Sm6Bi2O7 in P-4m2 was studied in r2SCAN+rVV10, where its average volume per atom equals 19.7 Å³/atom. Within DFT-HSE06, aluminium antimonate in P2/c, monoclinic is found to have a computed minimum direct energy gap of 4.18 eV. Nb$_7$O$_{12}$F$_9$ in R$\bar{3}$, rhombohedral was studied in DFT-r2SCAN, where its mass density equals 3.91 g/cm³, its energy above the lowest-energy combination of other phases equals -3 meV per atom, its atomization energy per atom equals 6.23 eV atom⁻¹ and its electronic DOS g(E$_F$) equals 0.19 per eV per atom. AlBS$_3$ in Cc, monoclinic was studied in DFT-r2SCAN, where its net spin moment equals 0.00 μB per atom.